Calculations on a single Ta adatom on monolayer WS2 with rev-vdW-DF2 (remark: the same calculation in r2SCAN+rVV10 missed its lab check on barriers; a closer site of lower spin may have been missed; the adatom is metastable, as it's lower once it enters or rearranges the surface) yield an adatom migration barrier for hopping in the most favorable direction of 0.761 eV.
Calculations on a Zr monomer on Cu(111) with r2SCAN+rVV10 (remark: this method missed its lab check on barriers; functionals disagree on its spin) yield an adatom migration barrier for hopping in the most favorable direction of 0.012 eV.